r2SCAN run on CdCu2SiS4 [Pmn2_1], germanium substituting for copper (GeCu), substitution level 1/8 finished: a = 7.569 Å, unit-cell parameter b = 6.589 Å, c-axis length = 6.314 Å, doped-site bond distance d_avg, averaged over the 4 nearest neighbours = 2.642 Å, ΔV/V (per-atom volumes) = 2.979 %